Computed values

Zn2NCl (P3m1), sheet, 2 layers by PBE+D3(BJ) (remark: doubtful) → work function Φ 3.59 eV
monoclinic In2GaAs3 (No. 8), neutral Ga_As defect (next to 2 Ga and 2 In), under -1% of biaxial strain in the (001) plane, 30-atom cell, from the pure elements by PBEsol+D3 (remark: doubtful: it includes the strain energy of another functional's geometry) → formation enthalpy 1.66 eV
rhombohedral BiSbSe2Te (No. 160), two-dimensional structure, 1 layer by optB88-vdW (remark: doubtful) → ionization energy 5.98 eV
rhombohedral Ta2Nb2C3(11-20) slab (No. 160), 7.8 Å film by MACE-MPA-0 (machine-learned potential) → γ_surf 2.79 J m⁻²